First-principles data

With SevenNet-0+D3(BJ) (machine-learned potential), we obtain for In2GeSiO7 [No. 8] a VRH shear modulus G of 47.91 GPa, a VRH-averaged elastic modulus E of 128.3 GPa, a ν_VRH of 0.339, a longitudinal wave velocity of the polycrystalline aggregate of 6.117 km s⁻¹, an aggregate shear-wave velocity V_S of 3.018 km s⁻¹ and a θ_D from the mean sound velocity of 432.4 K.
Calculations on the zirconium titanium niobium nitride Zr2Ti4NbN7 [No. 166] with PET-OMAD-S (machine-learned potential) yield a VRH shear modulus G of 143.9 GPa, a VRH-averaged elastic modulus E of 364.0 GPa, a C11 of 434.9 GPa, a C12 of 136.4 GPa, a C13 of 196.8 GPa and a C33 of 389.9 GPa.